At the r²SCAN level, Ru at the Σ3 (110) twist grain boundary in bcc Mo (substituting on the most compressed Mo site, one solute atom per 0.84 nm²) (remark: this method missed its lab check) shows a segregation energy from a substitutional site in bulk Mo (negative if bound) of -0.06 eV.